{"compound": "Ba₃Au₈", "space_group": "Immm, #71", "method": "r2SCAN", "bare plasma frequency ωpl [eV]": 3.31, "√⟨v_F²⟩ [×10⁵ m/s]": 6.39, "interconnect figure of merit ρλ [×10⁻¹⁶ Ω m²]": 30.9, "ħω_p,min [eV]": 2.43, "maximum Drude plasma frequency [eV]": 4.07, "ρ × λ (best axis) [×10⁻¹⁶ Ω m²]": 21.5}
{"compound": "SmTiGe", "space_group": "P4/nmm, #129", "method": "r2SCAN", "bare plasma frequency ωpl [eV]": 2.64, "√⟨v_F²⟩ [×10⁵ m/s]": 3.16, "interconnect figure of merit ρλ [×10⁻¹⁶ Ω m²]": 24.7, "ħω_p,min [eV]": 1.42, "maximum Drude plasma frequency [eV]": 3.07, "ρ × λ (best axis) [×10⁻¹⁶ Ω m²]": 18.6}
{"compound": "Ag₁₄AuAs", "space_group": "Amm2, #38", "method": "r2SCAN", "bare plasma frequency ωpl [eV]": 4.67, "√⟨v_F²⟩ [×10⁵ m/s]": 6.90, "interconnect figure of merit ρλ [×10⁻¹⁶ Ω m²]": 17.2, "ħω_p,min [eV]": 4.57, "maximum Drude plasma frequency [eV]": 4.73, "ρ × λ (best axis) [×10⁻¹⁶ Ω m²]": 16.8}
{"compound": "NbNi₃P₂", "space_group": "Pm, #6", "method": "r2SCAN", "bare plasma frequency ωpl [eV]": 1.99, "√⟨v_F²⟩ [×10⁵ m/s]": 2.34, "interconnect figure of merit ρλ [×10⁻¹⁶ Ω m²]": 30.5, "ħω_p,min [eV]": 1.75, "maximum Drude plasma frequency [eV]": 2.12, "ρ × λ (best axis) [×10⁻¹⁶ Ω m²]": 26.9}
{"compound": "LaCu₉Zn₂", "space_group": "I4₁/amd, #141", "method": "r2SCAN", "bare plasma frequency ωpl [eV]": 3.92, "√⟨v_F²⟩ [×10⁵ m/s]": 4.26, "interconnect figure of merit ρλ [×10⁻¹⁶ Ω m²]": 15.0, "ħω_p,min [eV]": 3.57, "maximum Drude plasma frequency [eV]": 4.55, "ρ × λ (best axis) [×10⁻¹⁶ Ω m²]": 11.9}
{"compound": "Ca₈Pd₂Ag", "space_group": "Cm, #8", "method": "r2SCAN", "bare plasma frequency ωpl [eV]": 2.63, "√⟨v_F²⟩ [×10⁵ m/s]": 3.50, "interconnect figure of merit ρλ [×10⁻¹⁶ Ω m²]": 27.1, "ħω_p,min [eV]": 2.54, "maximum Drude plasma frequency [eV]": 2.73, "ρ × λ (best axis) [×10⁻¹⁶ Ω m²]": 25.4}
{"compound": "Ta₆PdAu", "space_group": "Pm3̄, #200", "method": "r2SCAN", "bare plasma frequency ωpl [eV]": 3.78, "√⟨v_F²⟩ [×10⁵ m/s]": 2.46, "interconnect figure of merit ρλ [×10⁻¹⁶ Ω m²]": 10.1}
{"compound": "Mg₂Ag₅Au", "space_group": "Pbam, #55", "method": "r2SCAN", "bare plasma frequency ωpl [eV]": 7.57, "√⟨v_F²⟩ [×10⁵ m/s]": 11.8, "interconnect figure of merit ρλ [×10⁻¹⁶ Ω m²]": 10.5, "ħω_p,min [eV]": 7.45, "maximum Drude plasma frequency [eV]": 7.69, "ρ × λ (best axis) [×10⁻¹⁶ Ω m²]": 10.2}
{"compound": "Sr₂Sn₂As₂P", "space_group": "C2/m, #12", "method": "r2SCAN+rVV10", "bare plasma frequency ωpl [eV]": 2.73, "√⟨v_F²⟩ [×10⁵ m/s]": 6.51, "interconnect figure of merit ρλ [×10⁻¹⁶ Ω m²]": 44.0, "ħω_p,min [eV]": 1.49, "maximum Drude plasma frequency [eV]": 3.73, "ρ × λ (best axis) [×10⁻¹⁶ Ω m²]": 25.6}
{"compound": "Ca₄RhPd", "space_group": "C2/c, #15", "method": "r2SCAN", "bare plasma frequency ωpl [eV]": 2.88, "√⟨v_F²⟩ [×10⁵ m/s]": 4.38, "interconnect figure of merit ρλ [×10⁻¹⁶ Ω m²]": 27.3, "ħω_p,min [eV]": 2.38, "maximum Drude plasma frequency [eV]": 3.55, "ρ × λ (best axis) [×10⁻¹⁶ Ω m²]": 19.1}
{"compound": "LaPd₉In₂", "space_group": "P4/mmm, #123", "method": "r2SCAN", "bare plasma frequency ωpl [eV]": 3.25, "√⟨v_F²⟩ [×10⁵ m/s]": 3.49, "interconnect figure of merit ρλ [×10⁻¹⁶ Ω m²]": 19.7, "ħω_p,min [eV]": 2.47, "maximum Drude plasma frequency [eV]": 3.57, "ρ × λ (best axis) [×10⁻¹⁶ Ω m²]": 17.9}
{"compound": "Ca₄MgCu", "space_group": "F4̄3m, #216", "method": "r2SCAN", "bare plasma frequency ωpl [eV]": 2.54, "√⟨v_F²⟩ [×10⁵ m/s]": 2.89, "interconnect figure of merit ρλ [×10⁻¹⁶ Ω m²]": 23.4}